{"formula": "Pd3Bi", "sg": "Pmmn", "case": "using the Pd3Sn cell parameters", "xc": "PBEsol", "remark": "without LO-TO splitting", "highest phonon wavenumber at q = 0 (without LO–TO splitting) [cm⁻¹]": 211}
{"formula": "HgAg2SiS4", "sg": "I-42m", "xc": "LDA", "remark": "doubtful: it includes the strain energy of another functional's geometry", "enthalpy of formation [eV/atom]": -0.4}
{"formula": "GaAl3N3As", "sg": "Cm", "xc": "rVV10", "density of states within about 0.2 eV of the Fermi energy [states/eV per atom]": 0.085}
{"formula": "infinite-layer LaNiO2", "case": "under biaxial strain of -2% in the (100) plane", "xc": "HSE06", "density of states within about 0.2 eV of the Fermi energy [states/eV per atom]": 0.060, "spin polarization near the Fermi level [%]": 67.49, "maximum site-projected spin moment [μB]": 1.000}
{"formula": "NaGaGe", "sg": "P63/mmc", "xc": "PBEsol", "enthalpy of formation [eV/atom]": -0.1}
{"formula": "Zr3PtPd2Al3", "sg": "P-62m", "xc": "PBEsol", "density of states within about 0.2 eV of the Fermi energy [states/eV per atom]": 0.664, "Hill-averaged shear modulus G_H [GPa]": 40.48, "modulus of elasticity (Hill average) [GPa]": 111.5, "stiffness matrix element C11 [GPa]": 212.5, "stiffness matrix element C12 [GPa]": 89.47, "stiffness matrix element C13 [GPa]": 150.2}
{"formula": "RuCu3Ni2", "sg": "P3m1", "xc": "PBEsol", "polycrystalline shear wave velocity [km/s]": 2.635, "Θ_D (elastic) [K]": 390.4}
{"formula": "HfZrSe2Te2", "sg": "Cm", "case": "under biaxial strain of +3% in the (100) plane", "xc": "r2SCAN+D3(BJ)", "a-axis lattice constant [Å]": 14.54, "lattice parameter b [Å]": 3.991, "c-axis length [Å]": 6.910, "D_calc [g cm⁻³]": 6.425, "nearest-neighbor distance averaged over all atoms [Å]": 2.763, "shortest Zr–neighbor distance in the first coordination shell [Å]": 2.710}
{"formula": "geikielite (magnesium metatitanate)", "xc": "r2SCAN", "a-axis lattice constant [Å]": 5.054, "c-axis length [Å]": 13.87, "D_calc [g cm⁻³]": 3.903, "nearest-neighbor distance averaged over all atoms [Å]": 1.906, "average distance d_avg from Mg to the 6 nearest atoms [Å]": 2.096, "observed": "a = 5.053, c = 13.89 Å (ilmenite, powder), density 3.85 g/cm³ (hexagonal, 298 K)"}
{"formula": "LaAlCO", "sg": "R-3m", "xc": "SevenNet-l3i5+D3(BJ) (machine-learned potential)", "lowest Γ-point phonon frequency excluding acoustic modes (imaginary reported as negative) [cm⁻¹]": 77.34}
{"formula": "Sr2ZrTiO6", "sg": "C2/m", "xc": "AM05", "calculated E_g^dir [eV]": 2.623}
{"formula": "Ti3InB", "sg": "Pm-3m", "xc": "PET-OMat-S (machine-learned potential)", "remark": "without LO-TO splitting", "highest phonon wavenumber at q = 0 (without LO–TO splitting) [cm⁻¹]": 670}